DFT results

According to AM05, Na2GeO3 (space group Cmc21) (at 20 GPa) has a calculated smallest direct gap of 3.006 eV.